1. Mg₅ZnSn₆Sb₁₂ (3̄11) surface (#1): r2SCAN specific surface energy 0.5 J/m²
2. InGeTe₂ (#123): PBEsol V/N 27 A^3/atom
3. KAcTe₂ (#166): r²SCAN+rVV10 modulus of elasticity in shear 16 GPa, elastic modulus (E) 41 GPa
4. InPSe₂S₂ (#2): r²SCAN+rVV10 calculated band gap 1.4 eV